* TiPt<sub>3</sub>Si<sub>3</sub>Ge (space group No. 6), ε_[010] = -1%, uniaxial: PBEsol longest Ti bond length in the first coordination shell 2.968 Å, average Poisson strain 0.362 %
* TiTaSi<sub>4</sub> (space group No. 12), -0.5% (001) biaxial strain: PBEsol longest Ti bond length in the first coordination shell 2.812 Å, lattice strain perpendicular to the (001) planes 0.396 %
* HfTiO4 (space group C2), +2% biaxial strain in the (001) plane: PBEsol longest Ti bond length in the first coordination shell 2.157 Å, lattice strain perpendicular to the (001) planes -2.300 %
* HfTi<sub>3</sub>Si<sub>4</sub> (space group No. 47): PBE longest Ti bond length in the first coordination shell 2.949 Å
* TiV<sub>2</sub>NbO<sub>8</sub> (space group No. 35): PBEsol longest Ti bond length in the first coordination shell 2.017 Å
* TiTaCo<sub>2</sub>Si<sub>2</sub> (space group No. 31), ε_[001] = +1%, uniaxial: PBEsol longest Ti bond length in the first coordination shell 2.864 Å, average Poisson strain -0.301 %
* HfTi<sub>3</sub>O<sub>8</sub> (space group No. 47): r²SCAN longest Ti bond length in the first coordination shell 2.009 Å
* TiCoPtAl (space group No. 47), -0.8% (001) biaxial strain: PBE longest Ti bond length in the first coordination shell 2.897 Å, lattice strain perpendicular to the (001) planes 0.766 %
* Ti8CN3 (space group P2/m), at 12 GPa: r²SCAN longest Ti bond length in the first coordination shell 2.067 Å, dilatation ΔV/V -5.027 %
* Ti<sub>2</sub>NiAl<sub>5</sub> (space group No. 3), at 16 gigapascals: PBEsol longest Ti bond length in the first coordination shell 2.779 Å, dilatation ΔV/V -10.73 %
* orthorhombic La<sub>2</sub>TiO<sub>5</sub>, ε_[100] = +1.6%, uniaxial: r²SCAN longest Ti bond length in the first coordination shell 2.023 Å, average Poisson strain -0.534 %
* bronze-phase TiO<sub>2</sub>, ε_[010] = -3%, uniaxial: r²SCAN longest Ti bond length in the first coordination shell 2.188 Å, average Poisson strain 0.976 %